{"compound": "Cu₃H₂O₁₂Si₄", "space_group": "P1̄", "system": "scheme: MBD-FI, parts: layers", "method": "HSE06+TS (on r2SCAN+U+rVV10's structures)", "HSE06 exfoliation energy E_exf with TS dispersion correction [meV/Å²]": 19.8}
{"compound": "RbCu(OH)4", "space_group": "C2/m", "system": "scheme: MBD-FI, parts: layers", "method": "HSE06+TS (on r2SCAN+rVV10's structures)", "remark": "unreliable with an alkali metal", "HSE06 exfoliation energy E_exf with TS dispersion correction [meV/Å²]": 67.2}
{"compound": "vanadium(V) oxide", "space_group": "C2/m", "system": "scheme: MBD-FI, parts: layers", "method": "HSE06+TS (on r2SCAN+D4's structures)", "HSE06 exfoliation energy E_exf with TS dispersion correction [meV/Å²]": 29.0}
{"compound": "In₂Mg₂Se₅", "space_group": "Pm", "system": "scheme: MBD-FI, parts: layers", "method": "HSE06+TS (on r2SCAN+rVV10's structures)", "HSE06 exfoliation energy E_exf with TS dispersion correction [meV/Å²]": 30.7}
{"compound": "GaAlS3", "space_group": "P321", "system": "scheme: MBD-FI, parts: layers", "method": "HSE06+TS (on r2SCAN+rVV10's structures)", "HSE06 exfoliation energy E_exf with TS dispersion correction [meV/Å²]": 19.7}
{"compound": "O₉Te₄", "space_group": "R3̄", "system": "scheme: MBD, parts: layers", "method": "HSE06+TS (on r2SCAN+D4's structures)", "HSE06 exfoliation energy E_exf with TS dispersion correction [meV/Å²]": 25.0}
{"compound": "PdVTe2", "space_group": "Pmna", "system": "scheme: MBD-FI, parts: layers", "method": "HSE06+TS (on r2SCAN+rVV10's structures)", "HSE06 exfoliation energy E_exf with TS dispersion correction [meV/Å²]": 29.1}
{"compound": "α-sodium hydroxide", "system": "scheme: MBD-FI, parts: layers", "method": "HSE06+TS (on r2SCAN+rVV10's structures)", "remark": "unreliable with an alkali metal", "HSE06 exfoliation energy E_exf with TS dispersion correction [meV/Å²]": 87.4}
{"compound": "O₇STe₂", "space_group": "Pmn2₁", "system": "scheme: MBD, parts: layers", "method": "HSE06+TS (on r2SCAN+D4's structures)", "HSE06 exfoliation energy E_exf with TS dispersion correction [meV/Å²]": 40.3}
{"compound": "Ge3As2Te6", "space_group": "P63mc", "system": "scheme: MBD-FI, parts: layers", "method": "HSE06+TS", "HSE06 exfoliation energy E_exf with TS dispersion correction [meV/Å²]": 16.7}
{"compound": "Co₂₀Se₄₂Ta", "space_group": "R3̄", "system": "scheme: MBD-FI, parts: layers", "method": "HSE06+TS (on r2SCAN+rVV10's structures)", "HSE06 exfoliation energy E_exf with TS dispersion correction [meV/Å²]": 41.4}
{"compound": "Co₆O₁₅Ta₂Te₂", "space_group": "R32", "system": "scheme: MBD-FI, parts: layers", "method": "HSE06+TS (on r2SCAN+U+rVV10's structures)", "HSE06 exfoliation energy E_exf with TS dispersion correction [meV/Å²]": 22.3}
{"compound": "LiVO2(OH)2", "space_group": "P1", "system": "scheme: MBD-FI, parts: layers", "method": "HSE06+TS (on r2SCAN+rVV10's structures)", "remark": "unreliable with an alkali metal", "HSE06 exfoliation energy E_exf with TS dispersion correction [meV/Å²]": 64.6}
{"compound": "SiPSe", "space_group": "C2", "system": "scheme: MBD, parts: layers", "method": "HSE06+TS (on r2SCAN+rVV10's structures)", "HSE06 exfoliation energy E_exf with TS dispersion correction [meV/Å²]": 15.4}
{"compound": "CdF2·2H2O", "space_group": "I-4m2", "system": "scheme: MBD-FI, parts: layers", "method": "HSE06+TS (on r2SCAN+D4's structures)", "HSE06 exfoliation energy E_exf with TS dispersion correction [meV/Å²]": 96.0}
{"compound": "Mn₃O₁₂Se₄", "space_group": "P1̄", "system": "scheme: MBD-FI, parts: layers", "method": "HSE06+TS (on r2SCAN+U+rVV10's structures)", "HSE06 exfoliation energy E_exf with TS dispersion correction [meV/Å²]": 21.4}